Calculated properties

Within r2SCAN, Cr impurity at the bcc Mo Σ7 (321)[-111] symmetric tilt GB (one solute atom per 0.93 nm²) (remark: this method missed its lab check) is found to have a segregation energy at the most stable site, relative to a substitutional site in bulk Mo (negative = favorable segregation) of -0.54 eV. An O atom (bonded to C; 3.7 Å above the adsorbate-free surface's top heavy atom) of intact adsorbed Mo(CO)6 on bare monoclinic HfO2(001) (coverage 0.95 per nm²) was studied in PBEsol ΔSCF on r2SCAN+rVV10 geometries (remark: its lab check passed, but had no case like this; the surface is metastable, as it has a lower form; a bond of the surface opens), where its binding energy E$_{b}$ of the oxygen 1s level with respect to the vacuum level of the surface without adsorbates (calibrated to one measured line) equals 538.87 eV and its O 1s relative binding energy (substrate line set to zero) equals 2.69 eV. Co(PF$_{3}$)$_{4}$(ads) on (Co,Si)-terminated CoSi(100) with P preadsorbed at 5.1 nm⁻² (1.56 nm² cell) was studied in rev-vdW-DF2 (remark: the surface itself rearranges), where its net adsorbate charge (Bader partitioning of the electron density) equals -0.15 e, its work function shift upon adsorption equals 0.11 eV and its largest harmonic frequency of the adsorbed species equals 865 1/cm. Within LAK on r2SCAN geometries, an O atom (bonded to 1 In and 2 Ga; 3.30 Å from the defect) at interstitial H (charge +1; as a hydroxyl; nearest metals Ga at 2.4 Å, In at 2.6 Å, Ga at 2.7 Å, Ga at 2.9 Å and Ga at 3.0 Å) in amorphous ternary oxide containing indium and gallium in a mole ratio of 1 to 5 (remark: such values missed their lab check; a learned potential made the glass) is found to have a ¹⁷O quadrupolar coupling constant C_Q of 6.05 MHz. Within r2SCAN+rVV10, wurtzite Zn0.67Mg0.33O with In on 8.33% of the cation sites and compensating vacancies on 4.17% of the cation sites (stress-free, one quasi-random Zn26Mg16In4O48 cell, lowest unconstrained path found for polarization reversal in 48 formula units) (remark: not checked against measurements; the path passes a structure below both polar states; the saddle is unconfirmed) is found to have a ferroelectric switching barrier of 1.8 meV per formula unit. A pair made of the H interstitial and Si at the In position in CuAu-I ordered InGaAs$_{2}$ (In and Ga in alternate (001) planes (the real alloy is mostly random), charge 0, atom: Si with 1 H at 1.52 Å and 4 As at 2.39 to 2.91 Å, part of the defect) was studied in r2SCAN, where its net Bader charge on Si in the ground state equals 1.50 e. the protolytic elimination of HBr from SiBr$_{3}$OCH$_{3}$ + CH$_{3}$OH to form SiBr$_{2}$(OCH$_{3}$)$_{2}$ in the gas phase was studied in CCSD(T)//ωB97X-D3(BJ), where its enthalpy of reaction at 298 K equals -37.4 kJ mol⁻¹. silicon dioxide (SiO$_{2}$) in P4$_{1}$2$_{1}$2, No. 92 (α-cristobalite structure, in tension along [100], other stresses relaxed) was studied in r2SCAN, where its d(Si–O) of the most stretched bond at tensile strain ε = 38.1% equals 1.902 angstrom, its d(Si–O) of the most stretched bond at tensile strain ε = 38.8% equals 1.977 angstrom, its d(Si–O) of the most stretched bond at tensile strain ε = 39.4% equals 2.025 angstrom, its d(Si–O) of the most stretched bond at tensile strain ε = 40% equals 2.068 angstrom, its d(Si–O) of the most stretched bond at tensile strain ε = 40.6% equals 2.107 angstrom and its d(Si–O) of the most stretched bond at tensile strain ε = 41.2% equals 2.150 angstrom. The reaction N2H4 → NHNH2* + H* (dissociative adsorption) on bare InAs(110) (1.57 nm² cell) was studied in RPBE//r2SCAN+rVV10 (remark: r2SCAN+rVV10 missed its lab check on barriers), where its forward reaction barrier from the adsorbed state equals 2.04 eV, its ΔE$_{TS}$ with reactants at infinite separation as reference equals 1.44 eV and its barrier for the reverse reaction equals 0.32 eV. A pair made of Ti at the Si position and Be at the Si position in 4H-carborundum (on the hexagonal site of Si and the quasi-cubic site of Si, net spin 1 μB at charge -1 and 0 μB at charge -2) was studied in r2SCAN (remark: this method missed its lab check), where its ε(-/2-) − E$_{v}$ equals 0.75 eV and its E$_{c}$ − ε(-/2-) equals 1.86 eV. A surface Zn atom (bonded to H and 3 O; 0.1 Å above the adsorbate-free surface's top heavy atom) beside reacted Si2H6 (split into H4Si2 (on O and Zn) and 2 × H (on Zn)) on clean wurtzite ZnO(10-10) (coverage 0.75 per nm²) was studied in r2SCAN on r2SCAN+rVV10 geometries (remark: other products may be lower), where its Zn Bader charge (ground state) equals 1.15 e and its net Bader charge of the core-ionized zinc atom, core-hole charge included equals 1.69 e. the gas-phase abstraction Ru(CH3)Cp(CO)2 + O → Ru(CH2)Cp(CO)2 + OH was studied in ωB97M-V//ωB97X-D3(BJ) (remark: this method missed its lab check on activation energies; one step's saddle wasn't found in DFT), where its ΔH$_{TS}$ (T = 298 K, triplet, step 1/2, rel. to separated reactants) equals -6.5 kJ mol⁻¹.